Simulation summary

GaMe3 adsorbed on bare Al(111), coverage 0.91 per nm², intact | r²SCAN+rVV10 (remark: at best metastable, as a reacted form is lower in r2SCAN+rVV10) | shortest bond length between an Ga atom of the adsorbate and an Al atom of the surface 3.00 Å | largest Δr(Ga–C) upon adsorption 0.042 Å